At the derived from our DFT code (r2SCAN) and from the RPA on formation and cohesion (on PBE's orbitals) level, orthorhombic V2Mo in Fmmm shows a random-phase approximation (RPA) correction to the energy of formation of 0.03 eV atom⁻¹. At the derived from our DFT code (r2SCAN) and from the RPA on formation and cohesion (on PBE's orbitals) level, TiNbN2 in R3m shows a random-phase approximation (RPA) correction to the energy of formation of 0.15 eV atom⁻¹. At the derived from our DFT code (r2SCAN) and from the RPA on formation and cohesion (on PBE's orbitals) level, B2 nickel monoaluminide shows a random-phase approximation (RPA) correction to the energy of formation of 0.08 eV atom⁻¹. According to derived from our DFT code (r2SCAN) and from the RPA on formation and cohesion (on PBE's orbitals), beta-palladium monohydride has a random-phase approximation (RPA) correction to the energy of formation of 0.06 eV atom⁻¹. At the derived from our DFT code (PBEsol) and from the RPA on formation and cohesion (on PBE's orbitals) level, fluorite-type scandium(II) hydride shows a random-phase approximation (RPA) correction to the energy of formation of 0.08 eV atom⁻¹. At the derived from ABINIT (r2SCAN) and from the RPA on formation and cohesion (on PBE's orbitals) level, hexagonal titanium monosulphide in P63/mmc shows a random-phase approximation (RPA) correction to the energy of formation of 0.04 eV atom⁻¹. According to derived from our DFT code (r2SCAN) and from the RPA on formation and cohesion (on PBE's orbitals), NbIr3 in Pm-3m has a random-phase approximation (RPA) correction to the energy of formation of 0.02 eV atom⁻¹. At the derived from our DFT code (r2SCAN) and from the RPA on formation and cohesion (on PBE's orbitals) level, titanium(III) nitride shows a random-phase approximation (RPA) correction to the energy of formation of 0.21 eV atom⁻¹.